c-indium oxide, complex formed by a Si substitutional on In and a native O interstitial (Si_In–O_i), charge 0, spin 1/2, on the In site with 6 O at a mean 2.19 Å, about C1 symmetry, nucleus: In with 7 O at 2.09 to 2.47 Å, 2.09 Å from the atom with the most spin
functional: r2SCAN on HSE06 geometries
remark: this charge is never the stable one; the isotropic part lacks core polarization
¹¹⁵In isotropic hyperfine constant: -77.9 MHz
anisotropic ¹¹⁵In hyperfine interaction constant b (A∥ = a + 2b): -1.71 MHz